{"formula": "RuRh", "sg": "P4/mmm", "xc": "DFT (PBE)", "remark": "doubtful", "mixing energy relative to Ru and Rh in the Fm3̄m structure [meV atom⁻¹]": -7.675}